DFT results

crystal	system	method	remark	result
SiOCH model surface of methylated a-SiO2 (2.8 Si-CH3/nm², 1.4 OH/nm²)	reaction [CO2]H* + RuO4 → [CO2]ORuO2(OH)* at a full inhibitor layer of HCOOH (bound by HCOOH + OH* → CHO2* + H2O; 1.4 per nm²), 1.45 nm² cell, gas at 10 Pa	transition-state theory on optB88-vdW//r²SCAN+rVV10	not checked against measurements; one patch of a glass that a learned potential made; the slab may have a lower form; with estimated vibrations	activation energy for reaction out of the adsorbed state from the Arrhenius equation at 250 °C 0.76 eV; lg(k/s⁻¹) for the reaction starting from the adsorbed state, 250 °C 4.5; lg(k_rev/s⁻¹), T = 250 °C -3.9; log10 of the probability of reaction per gas-surface collision at 250 °C -6.0
amorphous Si3N4 with 4.3 NH2 and 4.3 NH per nm²	reaction N-H* + Ru(EtCp)(dmpd) → N-Ru(EtCp)* + Hdmpd (Ru(EtCp)(dmpd) = (2,4-dimethylpentadienyl)(ethylcyclopentadienyl)ruthenium) at a full inhibitor layer of butanal (bound by butanal → C4H8O*; 0.9 per nm²), 1.16 nm² cell, gas at 10 Pa	transition-state theory on rev-vdW-DF2//r²SCAN+rVV10	not checked against measurements; crowded by its periodic images; from a constrained structure, not a true saddle; its edge-sharing tetrahedra may be unusually reactive; one patch of a glass that a learned potential made; the slab has a lower form; with estimated vibrations	activation energy for reaction out of the adsorbed state from the Arrhenius equation at 250 °C 1.49 eV; lg(k/s⁻¹) for the reaction starting from the adsorbed state, 250 °C 0.0
bare W(110) surface	reaction Hf(OiPr)4 → C12H27HfO4* + H* (by C-H scission; Hf(OiPr)4 = tetraisopropoxohafnium) at a full inhibitor layer of butanethiol (bound by BuSH → C4H9* + S* + ½ H2; 2.7 per nm²), 1.48 nm² cell, gas at 10 Pa	transition-state theory on r²SCAN+rVV10	not checked against measurements; an unconfirmed saddle; with estimated vibrations	activation energy for reaction out of the adsorbed state from the Arrhenius equation at 250 °C 1.22 eV; log10 of the attempt frequency for reaction from the adsorbed state in s⁻¹ at 250 °C 9.6; lg(k/s⁻¹) for the reaction starting from the adsorbed state, 250 °C -2.1; lg(k_rev/s⁻¹), T = 250 °C 0.7; log10 of the probability of reaction per gas-surface collision at 250 °C -13.5
bare Ru(0001) surface	reaction Ru(EtCp)2 → C14H17Ru* + H* (by C-H scission; Ru(EtCp)2 = bis(ethylcyclopentadienyl)ruthenium) at a full inhibitor layer of trimethylamine (bound by NMe3 → C3H8N* + ½ H2; 3.2 per nm²), 1.57 nm² cell, gas at 10 Pa	transition-state theory on rev-vdW-DF2//r²SCAN+rVV10	not checked against measurements; an unconfirmed saddle; with estimated vibrations	activation energy for reaction out of the adsorbed state from the Arrhenius equation at 250 °C 0.97 eV; lg(k/s⁻¹) for the reaction starting from the adsorbed state, 250 °C 3.5; lg(k_rev/s⁻¹), T = 250 °C 6.8; log10 of the probability of reaction per gas-surface collision at 250 °C -9.3